First-principles data

Calculations on YTaIr2Sb2 (space group Pmn21) with DFT-r2SCAN yield a harmonic average of the effective mass of holes over crystal directions of 0.473 m_0.

Calculations on Mo2CoNi (space group I4/mmm) with DFT-r2SCAN yield a magnetic moment per atom of 0.27 Bohr magnetons per atom.